Simulation summary

Co$_{2}$Sr$_{2}$O$_{5}$ [P4/mmm, tetragonal], spins ferromagnetic | DFT-PBEsol | heat of formation: -2.08 eV/atom
Co$_{4}$PtFe$_{3}$ [P4/mmm, tetragonal] | EAM (force field) | mean atomic volume: 11.4 A^3/atom
SnInNi$_{2}$ [Fm-3m, cubic], +2% biaxial strain in the (001) plane | PET-OMat-S (machine-learned potential) | strain energy E$_{s}$: 3.739 meV/atom | average of the two in-plane principal stresses (tension taken as positive): 1.921 GPa
Al2AsSb [R3m], -1% uniaxial strain along [11-20] | optB88-vdW | mean atomic volume: 26.7 A^3/atom